DFT results

AgInAsCl [I212121, no. 24]; HSE06@PBE; calculated lowest direct band-gap energy E_dir: 1.219 eV
GeSc2SeTe3 [R3m, no. 160]; optB88-vdW; density of states within about 0.2 eV of the Fermi energy: 0.159 states/eV per atom